## BaAgSi₆ (space group P4/mmm), with the lattice vectors of BaAgGa₆
HISS+SOC results
remark: doubtful
density of states within about 0.2 eV of the Fermi level: 0.312 states/eV per atom